DFT results

WCrNi14 in P4/mmm by r²SCAN + SOC => MAE density -1.47 MJ/m³, magneto-crystalline anisotropy energy E_MCA -0.32 meV per magnetic atom
FeRh4Zn2Sn in P4/mmm by r²SCAN + SOC => MAE density -0.30 MJ/m³, magneto-crystalline anisotropy energy E_MCA -0.21 meV per magnetic atom
MgCd2Se3 in Imm2 by r²SCAN+rVV10 and r²SCAN => polaronic hole mass 0.90 m0
F-43m GaAs(100) on P-4m2 Ga2AsP(001) [zincblende (100)], fit 4 by r²SCAN+rVV10 => W_sep 2.35 J/m^2, interface dipole -0.01 eV
Sc2Rh2Au in P4/mbm, Au-197 Mossbauer data by r²SCAN => quadrupole splitting ΔEQ of Au 3.37 mm/s, Vzz(Au) 31.8 ×10²¹ V/m², electric field gradient asymmetry η at the gold nucleus 0.00
RhIr2Zn8 in Immm by r²SCAN => Vzz(Ir) -20.4 ×10²¹ V/m², electric field gradient asymmetry η at the iridium nucleus 0.99, absolute value of the nuclear quadrupole coupling constant of iridium 402 MHz, position of the highest-frequency peak in the iridium NQR spectrum 231 MHz
Mg3TiPt4 in P4/mmm by r²SCAN => lowest bulk plasmon energy 15.94 eV
Rb2CoCrS4 in Fddd by r²SCAN+rVV10 shifted to the HSE06 gap => refractive index along the a axis at 589 nm 3.58, RI at 589 nm (along b) 2.24, n (E ∥ c, λ = 589 nm) 2.35
Sr6Rh2Au in P-31m, Au-197 Mossbauer data by r²SCAN => quadrupole splitting ΔEQ of Au -0.12 mm/s, Vzz(Au) -1.14 ×10²¹ V/m², electric field gradient asymmetry η at the gold nucleus 0.00
cubic perovskite barium ruthenate in Pm-3m by r²SCAN => magnon stiffness constant D 408 meV Å², exchange stiffness parameter 5.6 pJ/m
AgIn7 in Fm-3m by r²SCAN => E_above_hull 69 meV per atom
Hf2Ir2Al in Immm by r²SCAN => Vzz(Hf) -9.97 ×10²¹ V/m², electric field gradient asymmetry η at the hafnium nucleus 0.55, absolute value of the nuclear quadrupole coupling constant of hafnium 812 MHz, position of the highest-frequency peak in the hafnium NQR spectrum 168 MHz, Vzz(Ir) 21.8 ×10²¹ V/m², electric field gradient asymmetry η at the iridium nucleus 0.96
Li2In2SiS6 in Cc, p-type carriers by r²SCAN + SOC => maximum PF/τ at 600 K 21 ×10¹⁰ W/(m K² s), maximum PF/τ at 900 K 27 ×10¹⁰ W/(m K² s)
MgHf2O5 in Cmcm, O vacancy, site 8f at 0 0.05 0.11 by r²SCAN with HSE06 band edges (remark: further charges may be stable) => Ec − ε(1-/0) 0.69 eV
MgCd7O8 in P3m1, O vacancy, site 1b at 1/3 2/3 0.89, in the growth that favours it most by r²SCAN with HSE06 band edges (remark: further charges may be stable) => midgap formation energy -0.88 eV
Ga2GeO4 in Ama2, neutral vacancy on the Ga sublattice, Ga-rich conditions by r²SCAN (remark: ends as Ge on Ga's site beside a vacancy of Ge) => energy of formation 3.69 eV
IrPd2Al2 in Cmmm by r²SCAN => Vzz(Ir) 8.56 ×10²¹ V/m², electric field gradient asymmetry η at the iridium nucleus 0.17, absolute value of the nuclear quadrupole coupling constant of iridium 169 MHz, position of the highest-frequency peak in the iridium NQR spectrum 84.8 MHz
VPd3Pt in Cmcm by r²SCAN => Vzz(Pt) -16.4 ×10²¹ V/m², electric field gradient asymmetry η at the platinum nucleus 0.12
Ni2MnGa in I4/mmm by r²SCAN + SOC => local orbital moment on Mn for spin quantisation along the c axis 0.018 μ_B, orbital moment μL of Mn for spins parallel to the a axis 0.016 μ_B
AlPSe4 in P-42c, mobile electrons by HSE06 + SOC => Seebeck coefficient at 600 K and a carrier concentration of 1e+18 cm⁻³ -558 uV/K, Seebeck coefficient at 600 K and a carrier concentration of 1e+19 cm⁻³ -361 uV/K, Seebeck coefficient at 600 K and a carrier concentration of 1e+20 cm⁻³ -176 uV/K, Seebeck coefficient at 600 K and a carrier concentration of 1e+21 cm⁻³ -46 uV/K
C10H12N2OS2 in P-1 by r²SCAN+rVV10 shifted to the HSE06 gap => Abbe number 7.5
Sr3RhAu2 in Pnma by r²SCAN => electric field gradient asymmetry η at the rhodium nucleus 0.13
Ba5Sb3 in P6_3/mcm by r²SCAN+rVV10 => volume per atom 42.4 Å3/atom
SrTiIrO6 in P312 by r²SCAN => net magnetic moment μ 0.00 μB/atom